First-principles data

Crystal & Symmetry & System & Functional & Mean distance to the closest neighbouring atom [Å] & Distance between the top and bottom atomic planes of the slab [Å] & Smallest interatomic separation [Å] \\
\hline
tetragonal NpAsTe(100) & P4/nmm & t$_{film}$ = 6.1 Å & PBEsol & 2.925 & 4.211 & 2.765 \\
tetragonal Ti$_4$Ru$_5$Al(101) & P4/mmm & t$_{film}$ = 6.0 Å & r2SCAN & 2.437 & 5.116 & 2.382 \\
tetragonal ordered CdS$_{0.5}$Se$_{0.5}$(110) & I4$_1$/amd & t$_{film}$ = 7.8 Å & r2SCAN & 2.594 & 6.262 & 2.555 \\
monoclinic Hf$_2$N$_2$O(100) & C2/m & t$_{film}$ = 17.7 Å & r2SCAN & 2.089 & 16.41 & 1.963 \\